First-principles data

Formula	Symmetry	Theory	Softest optical mode frequency at q = 0 (negative if unstable) [cm^-1]
In4AgCu	No. 123	SevenNet-l3i5 (machine-learned potential)	49.42